Simulation summary

[ωB97M(2)//PBE0-D3(BJ)] gas-phase reaction RuHI2 → RuI + HI (remark: not checked against measurements; spin-orbit coupling is treated only roughly): heat of reaction at 298 K (ΔH, negative if exothermic) = 212.4 kJ mol⁻¹